- hexagonal WP (tungsten phosphide) (P6₃/mmc): TPSS (remark: doubtful: it includes the strain energy of another functional's geometry) total energy with respect to the WC structure type 69.41 meV per atom